With r2SCAN meta-GGA, we obtain for Sc₈OsIr₇ (Pm3̄m) a density of 11.91 g/cm³, an energy above competing phases of -3 meV/atom, a cohesive energy of 6.69 eV/atom and a states at Fermi level of 0.18 per eV per atom. Calculations on Ni₅PdSb₂ (I4̄m2) with r2SCAN meta-GGA yield a density of 10.06 g/cm³, a cohesive energy of 4.15 eV/atom and a states at Fermi level of 0.348 per eV per atom.